PBE0-1/3 run on cubic Ba2HoSbO6 in Fm-3m, No. 225 (remark: not the ground state; doubtful: the run may have ended in a false, metastable or unconverged electronic or spin state) finished: largest spin moment on one atom = 3.941 μB